Computed values

barium-doped ZrO2 in the polar Pca2_1 phase, Ba on 6.25% of cation sites with compensating V_O on 3.12% of O sites, (111) film, in-plane biaxial strain 0%, a single quasi-random Zr30Ba2O62 configuration, best (lowest) unconstrained path found for reversing P in 32 f.u. / HSE06 on r²SCAN+rVV10 geometries (remark: not checked against measurements) / ΔEsw (switching barrier): 32.6 meV per formula unit